DFT results

LaGeS3 (space group #14), (0 1 0) surface, terminated by a half-occupied layer of S over a half-occupied layer of S, La, Ge, S, S, Ge, La and 2 S by r2SCAN -> γ_surf 0.49 J/m²